Calculated properties

Pt2BiP3 (No. 4); PBEsol; mean distance from P to its 4 nearest neighbours 2.427 Å; mean distance from Bi to its 4 nearest neighbours 2.630 Å
Rb2Cu2Ti2PN3 (Fmm2); PBEsol; mean distance from P to its 4 nearest neighbours 2.351 Å